Simulation summary

| compound | space group | case | theory | result |
|---|---|---|---|---|
| AlCoRuW | Pmmm | - | PBEsol | lowest zone-centre optic mode frequency (negative when imaginary) 109.5 1/cm |
| LiNaNb2S4 | P-3m1 | - | PBEsol | lowest zone-centre optic mode frequency (negative when imaginary) 57.42 1/cm; mean high-frequency relative permittivity 11.47; long-wavelength refractive index n∞ averaged over polarisation directions 3.388 |
| TaV5 | P-62m | - | SevenNet-0 (machine-learned potential) | lowest zone-centre optic mode frequency (negative when imaginary) 71.33 1/cm |
| Al2In | P-3m1 | - | PBEsol | lowest zone-centre optic mode frequency (negative when imaginary) 42.00 1/cm |
| S8TiV2W | Pmm2 | - | rVV10 | lowest zone-centre optic mode frequency (negative when imaginary) 24.86 1/cm |
| Sr2ZnN2O8 | C2/m | - | MACE-MPA-0 (machine-learned potential) | lowest zone-centre optic mode frequency (negative when imaginary) 58.81 1/cm |
| Ag2CuSn2 | I4/mmm | - | HSE06 | lowest zone-centre optic mode frequency (negative when imaginary) 28.66 1/cm |
| Cd2ClSb | R3m | constrained to the Cd2AsCl lattice | r2SCAN | lowest zone-centre optic mode frequency (negative when imaginary) 11.37 1/cm |
| InAlPAs | Pmn21 | on the lattice of InGaPAs | MACE-MPA-0 (machine-learned potential) | lowest zone-centre optic mode frequency (negative when imaginary) 67.01 1/cm |
| CaCoO6Ru | P-31m | - | PET-OMat-S (machine-learned potential) | lowest zone-centre optic mode frequency (negative when imaginary) 61.95 1/cm |
| AlC2Nb2Zr | P63/mmc | - | PET-OMAD-S (machine-learned potential) | lowest zone-centre optic mode frequency (negative when imaginary) 63.05 1/cm |
| Pd6Te | R-3m | - | PBEsol | lowest zone-centre optic mode frequency (negative when imaginary) 77.26 1/cm; spectral reflectance at 589 nm 61.04 %; refractive index at 589 nm 2.416; extinction coefficient at 589 nm 3.624; refractive index at 193 nm 1.531; extinction coefficient at 193 nm 1.742 |
| Fe2Ga4NiY | R-3m | - | PBEsol | lowest zone-centre optic mode frequency (negative when imaginary) 104.1 1/cm |
| Al2GaInO6 | Cm | - | PBEsol | lowest zone-centre optic mode frequency (negative when imaginary) 65.76 1/cm; mean high-frequency relative permittivity 3.980; long-wavelength refractive index n∞ averaged over polarisation directions 1.995 |
| MoAu3 | R-3m | - | EAM (force field) | lowest zone-centre optic mode frequency (negative when imaginary) 35.10 1/cm |
| C4H10N4Se2 | P21/c | - | rVV10 | lowest zone-centre optic mode frequency (negative when imaginary) -26.03 1/cm |